- Ta4NiAl (P4/mcc), neutral He interstitial, 24-atom cell: PBEsol+DMFT maximum long-time d-shell magnetic moment in the paramagnetic phase 0.050 Bohr magnetons, largest instantaneous d-shell magnetic moment 1.090 Bohr magnetons
- V2SnO6 (P-31m), (11-20) surface, 9.7 Å film: PBEsol+DMFT maximum long-time d-shell magnetic moment in the paramagnetic phase 0.738 Bohr magnetons, largest instantaneous d-shell magnetic moment 1.609 Bohr magnetons